First-principles data

atomic Cl adsorbed on bare tetragonal SrTiO3(001), SrO-ended, 0.83 adsorbates per nm²; rev-vdW-DF2//r2SCAN+rVV10 (remark: not checked against measurements; the real surface's reconstruction is left out); adsorption energy (negative if bound): -2.30 eV; adsorption energy (against half a free Cl2 molecule): -0.89 eV
trifluoroacetylacetone (enol) adsorbed on Ir(111), with a quarter layer of O in fcc hollows (2×2), not dissociated, surface concentration 0.98E14 cm-2; vdW-DF2 (remark: not checked against measurements; a bond of the surface opens); adsorption energy (negative if bound): -0.48 eV
SOCl₂ adsorbed on the clean, buckled-dimer Si(100)-p(2×2) surface, not dissociated, surface concentration 0.85E14 cm-2; r2SCAN+rVV10 in VASP (remark: this method missed its lab check; at best metastable, as a reacted form is lower in r2SCAN+rVV10; a bond of the surface opens); adsorption energy (negative if bound): -2.63 eV
atomic Cl adsorbed on bare InP(110), coverage 0.68 per nm²; r2SCAN+rVV10 (remark: this method missed its lab check); adsorption energy (negative if bound): -2.53 eV; adsorption energy (against half a free Cl2 molecule): -1.22 eV
OH adsorbed on aminated monoclinic HfO2(001), with 3.8 bridging NH2 and 3.8 bridging OH per nm², not dissociated, surface concentration 0.95E14 cm-2; r2SCAN+rVV10 (remark: not checked against measurements; the surface is metastable, as it has a lower form); adsorption energy (negative if bound): -1.60 eV
Ru(PhEt)(chd) adsorbed on Ru(10-11), PhEt: ethylbenzene, chd: 1,3-cyclohexadiene; RPBE//rev-vdW-DF2 (remark: the same calculation in rev-vdW-DF2 missed its lab check); adsorption energy (negative if bound): -0.05 eV; formation energy (against Ru(s), CH4(g) and H2(g)): 16.82 eV
SiMe3(NHSiMe3) adsorbed on bare amorphous InGaZnO4, coverage 0.86 per nm², intact; RPBE-D3//r2SCAN+rVV10 (remark: not checked against measurements; one small patch, and a learned potential made the glass; a bond of the surface opens); adsorption energy (negative if bound): -2.11 eV
MoOI₃ adsorbate on Mo(321); RPBE//rev-vdW-DF2 (remark: the same calculation in rev-vdW-DF2 missed its lab check; a pose with a barely broken bond is lower; some starts fell apart, so it may be short-lived); adsorption energy (negative if bound): -5.24 eV; formation energy (against Mo(s), HI(g), H2O(g) and H2(g)): -6.20 eV
CO adsorbate on a hydroxylated monoclinic ZrO₂(1̄11) surface with a bridging OH coverage of 4.5 per nm², not dissociated, surface concentration 0.75E14 cm-2; ωB97M-V//r2SCAN+rVV10 (remark: not checked against measurements); adsorption energy (negative if bound): -0.47 eV
(2,4-dimethylpentadienyl)(ethylcyclopentadienyl)ruthenium adsorbed on bare β-Mo2N(001), coverage 0.69 per nm², intact; rev-vdW-DF2 (remark: the same calculation in r2SCAN+rVV10 missed its lab check; partly dissociated, with a bond stretched by over 18%; the surface is metastable, as it has a lower form); adsorption energy (negative if bound): -2.74 eV
Al(N(CH3)2)2(iPr-amd) adsorbed on Al/Co-terminated CoAl(110), iPr-amd: N,N'-diisopropylacetamidinate; r2SCAN+rVV10//rev-vdW-DF2 (remark: the same calculation in rev-vdW-DF2 missed its lab check; the slab's lower magnetic state isn't used); adsorption energy (negative if bound): -2.08 eV; formation energy (against Al(s), CH4(g), NH3(g) and H2(g)): 8.07 eV
H₂S/β-Si₃N₄(0001) adsorption system with site densities of 6.0 per nm² for NH₂ and 6.0 per nm² for NH, not dissociated, surface concentration 0.67E14 cm-2; CCSD(T)-corrected RPA+rSE//r2SCAN+rVV10 (remark: not checked against measurements); adsorption energy (negative if bound): -0.25 eV